Calculated properties

According to PBE0-D3(BJ)/SMD//B3LYP-D4, the aqueous reaction between the HF2⁻ anion and Si(CH2SiH3)2(OH)-CH2SiH3 (a cluster analogue of SiC or SiCO) that breaks the Si–C linkage (3 extra explicit H2O, [etchant] = 1 M, associative pathway) (remark: this method missed its lab check; the change with temperature is unreliable) has a lg(k/s⁻¹) per bond from Eyring theory at 80 °C and c(etchant) = 1 mol/L of -11.8. At the PBE0-D3(BJ)/SMD//B3LYP-D4 level, Si-O cleavage by aqueous HO2⁻ (O-O bond preserved) in a Si(OSiH3)2(OH)-OSiH3 cluster representing SiO2 (3 extra explicit H2O, [etchant] = 1 M, associative pathway) (remark: this method missed its lab check; the change with temperature is unreliable) shows a lg(k/s⁻¹) per bond from Eyring theory at 80 °C and c(etchant) = 1 mol/L of 2.4. According to ωB97M-V/C-PCM//B3LYP-D4, silicon oxidation by aqueous H2O2 in the cluster approximation (Si-Si bond of Si(OH)2F-SiH3) (stepwise oxidation mechanism, 3 additional explicit waters, etchant concentration 1 mol/L) (remark: this method missed its lab check; the change with temperature is unreliable) has a lg(k/s⁻¹) per bond from Eyring theory at 80 °C and c(etchant) = 1 mol/L of -1.8. At the DLPNO-CCSD(T)/CBS//B3LYP-D4 plus ωB97M-V/SMD solvation level, hydrolytic Si–N scission by liquid H2O in a Si(OH)3-NHSiH3 cluster representing silicon nitride (3 additional explicit water molecules, pure water, associative mechanism) (remark: this method missed its lab check; the change with temperature is unreliable; ωB97M-V's Si-N barriers are far below those from measured etch rates) shows a log10 k (Eyring, per bond, k in s⁻¹, 80 °C, pure water) of -3.2 and a log10 k (Eyring, per bond, k in s⁻¹, 160 °C, pure water) of -1.9. According to DLPNO-CCSD(T)/CBS//B3LYP-D4 plus ωB97M-V/SMD solvation, the aqueous cleavage of the Si-O bond of SiH(OH)2-OSiH3 (a cluster model of hydrogen silsesquioxane) by water (3 further explicit waters, in pure water, associative path) (remark: this method missed its lab check; the change with temperature is unreliable) has a log10 k (Eyring, per bond, k in s⁻¹, 80 °C, pure water) of -2.6 and a log10 k (Eyring, per bond, k in s⁻¹, 160 °C, pure water) of -1.6. According to LC-ωPBE-D3(BJ)/SMD//B3LYP-D4, the aqueous cleavage of the In-N bond of [In(OH)3-NH2]⁻ (a cluster model of InN in an alkali) by HCl (3 further explicit waters, etchant at 1 mol/L, its parts already together, a path on which the metal first binds the new group) (remark: this method missed its lab check; the change with temperature is unreliable; the metal has fewer neighbors than in many solids, so may react far more easily than its film; the metal may hold too few waters; ωB97M-V's barriers on metals are below measured ones) has a log10 of the Eyring rate constant per bond (s⁻¹) at 80 °C and 1 M preassociated etchant of 7.2. At the LC-ωPBE-D3(BJ)/SMD//B3LYP-D4 level, the aqueous cleavage of the Si-N bond of Si(NHSiH3)3-NH2 (a cluster model of silicon nitride) by F⁻ (3 further explicit waters, etchant at 1 mol/L, associative path) (remark: this method missed its lab check; the change with temperature is unreliable; ωB97M-V's Si-N barriers are far below those from measured etch rates) shows a lg(k/s⁻¹) per bond from Eyring theory at 80 °C and c(etchant) = 1 mol/L of 0.4. At the ωB97M-V/C-PCM//B3LYP-D4 level, the aqueous oxidation of the Si-Sb bond of SiH2(OH)-SbH2 (a cluster model of antimony-doped silicon) by H2O2 (stepwise oxidation mechanism, 3 additional explicit waters, etchant concentration 1 mol/L) (remark: this method missed its lab check; the change with temperature is unreliable) shows a lg(k/s⁻¹) per bond from Eyring theory at 80 °C and c(etchant) = 1 mol/L of -1.8. At the r2SCAN-D4/SMD//B3LYP-D4 level, the aqueous cleavage of the Si-O bond of Si(OH)3-OSiH3 (a cluster model of SiO2) by water (helped by H2SO4) (3 further explicit waters, etchant at 1 mol/L, its parts already together, associative path) (remark: this method missed its lab check; the change with temperature is unreliable) shows a log10 of the Eyring rate constant per bond (s⁻¹) at 80 °C and 1 M preassociated etchant of 0.9 and a log10 of the Eyring rate constant per bond (s⁻¹) at 160 °C and 1 M preassociated etchant of 1.3. According to ωB97M-V/C-PCM//B3LYP-D4, wet-chemical Si-Ge bond oxidation in native-oxide-capped SiGe (cluster model Si(OSiH3)3-GeH3) by aqueous HO2⁻ (stepwise oxidation mechanism, 3 additional explicit waters, etchant concentration 1 mol/L) (remark: this method missed its lab check; the change with temperature is unreliable; ωB97M-V's barriers for Ge and SiGe are far above those from measured etch rates) has a lg(k/s⁻¹) per bond from Eyring theory at 80 °C and c(etchant) = 1 mol/L of 6.3. According to r2SCAN-D4/SMD//B3LYP-D4, the aqueous cleavage of the Si-O bond of Si(OH)-O at a bridgehead of the cage Si(OSiH2O)3SiH (a cluster model of SiO2) by HF with H3O⁺ (associative reaction path, 1 M etchant as a preformed complex, 3 added explicit waters) (remark: this method missed its lab check; the change with temperature is unreliable) has a log10 of the Eyring rate constant per bond (s⁻¹) at 80 °C and 1 M preassociated etchant of 0.8. According to PBE0-D3(BJ)/SMD//B3LYP-D4, the aqueous Si–Ge oxidation reaction between H2O2 and the SiH(GeH3)2–GeH3 molecular cluster model of SiGe (oxidation by a one-step mechanism, 1 mol dm⁻³ etchant, 3 explicit water molecules added) (remark: this method missed its lab check; the change with temperature is unreliable; ωB97M-V's barriers for Ge and SiGe are far above those from measured etch rates) has a lg(k/s⁻¹) per bond from Eyring theory at 80 °C and c(etchant) = 1 mol/L of -7.2. At the ωB97M-V/C-PCM//B3LYP-D4 level, the aqueous cleavage of the Si-O bond of Si(OH)-O at a corner of the prism Si6O9, on the edge between its two triangles, whose other corners bear H (a cluster model of SiO2) by water (3 additional explicit water molecules, pure water, associative mechanism) (remark: this method missed its lab check; the change with temperature is unreliable) shows a log10 k (Eyring, per bond, k in s⁻¹, 80 °C, pure water) of -4.0 and a log10 k (Eyring, per bond, k in s⁻¹, 160 °C, pure water) of -2.6. According to LC-ωPBE-D3(BJ)/SMD//B3LYP-D4, the reaction in which aqueous F⁻ cleaves the Si-Br bond of SiH3-Br (3 extra explicit H2O, [etchant] = 1 M, associative pathway) (remark: this method missed its lab check; the change with temperature is unreliable; rough, as its top isn't a saddle) has a lg(k/s⁻¹) per bond from Eyring theory at 80 °C and c(etchant) = 1 mol/L of 7.2. At the DLPNO-CCSD(T)/CBS//B3LYP-D4 plus ωB97M-V/SMD solvation level, the aqueous Si–Ge oxidation reaction between H2O2 and the Si(GeH3)(OH)2–GeH3 molecular cluster model of SiGe (stepwise oxidation mechanism, 3 additional explicit waters, etchant concentration 1 mol/L) (remark: this method missed its lab check; the change with temperature is unreliable; ωB97M-V's barriers for Ge and SiGe are far above those from measured etch rates) shows a lg(k/s⁻¹) per bond from Eyring theory at 80 °C and c(etchant) = 1 mol/L of -3.3. At the PBE0-D3(BJ)/SMD//B3LYP-D4 level, the B-O hydrolysis step in the dissolution of borosilicate glass by liquid water (cluster model B(OH)2-OSi(OH)3) (3 additional explicit water molecules, pure water, associative mechanism) (remark: this method missed its lab check; the change with temperature is unreliable) shows a log10 k (Eyring, per bond, k in s⁻¹, 80 °C, pure water) of 4.4 and a log10 k (Eyring, per bond, k in s⁻¹, 160 °C, pure water) of 4.2.